First-principles data

formula  space group  case  theory  remark  result
ZrNi4Ag  F-43m  +2.4% biaxial strain in the (001) plane, other dimensions held  MVS  -  calculated E_gap 0.00 eV
Ti3Sn  Pm-3m  -  PET-OMat-S (machine-learned potential)  -  average volume per atom 18.0 A^3/atom
Cd3SnSe4  I-42m  -  mBEEF  doubtful  effective mass of electrons 0.82 m0
Ba2BiSbO6  R-3  -  MACE-MPA-0 (machine-learned potential)  -  E_f -2.20 eV per atom
rhombohedral AsCuK₅Sb  R3m, no. 160  -  r2SCAN+D3(BJ)+SOC  -  E_f -0.48 eV per atom
hexagonal Al₃As₂P  P6₃mc, no. 186  ε_[11̄00] = -1%, uniaxial  r2SCAN  -  E(ε) − E(0) 0.870 meV per atom; uniaxial normal stress (compression negative) -1.255 GPa
orthorhombic Au₄Ba₂Cd₂CuZn  C222, no. 21  -  r2SCAN  -  ρ_calc 9.774 g/cm^3; average nearest-neighbor distance 2.891 Å; a-axis lattice constant 6.269 Å; b lattice parameter 12.28 Å; unit cell dimension c 6.251 Å; ⟨d_NN⟩ (Cu site, 8-fold coordination) 2.945 Å
trigonal CTi₂  R3̄m, no. 166  -  r2SCAN  -  room-temperature resistivity 29.7 μΩ cm